Simulation summary

r2SCAN+rVV10 predicts that the band of the Si-H stretch of SiH bonded to three Si (2 modes per cell) at the reacting site before the step Si-H* + HfBr4 → Si-HfBr3* + HBr on Si(100)-(2×1):H with one H bonded to each Si of every dimer (A_cell = 1.2 nm²) (remark: not checked against measurements; this method's intensities are noisy on Si and Ge, and weak ones by twofold or more) has an IR intensity per cell with the field normal to the surface of 37 km/mol.